{"compound": "Ba2La2NbAs5", "space_group": "P21/m", "method": "r²SCAN", "theoretical band gap [eV]": 0.00}
{"compound": "RaZrO3", "space_group": "Pm-3m", "method": "HSE06", "theoretical band gap [eV]": 4.69}
{"compound": "AlSnNbO6", "space_group": "P2", "system": "no spin", "method": "r2SCAN+U+rVV10", "theoretical band gap [eV]": 3.01}
{"compound": "V3CrRu4", "space_group": "Im-3m", "method": "r²SCAN", "theoretical band gap [eV]": 0.00}